a (100)-oriented monoclinic La$_2$PdZn surface [P2$_1$/m] (11.1 Å film) was studied in DFT (PBEsol), where its work function equals 2.66 eV.
Within HSE06 hybrid DFT, the neutral Pd vacancy (V$_{Pd}$) (site 5 of 5) in tetragonal ZrPd$_{14}$Bi [P4/mmm] (32-atom cell, from the pure elements) (remark: doubtful: it includes the strain energy of another functional's geometry) is found to have a formation energy of 1.42 eV.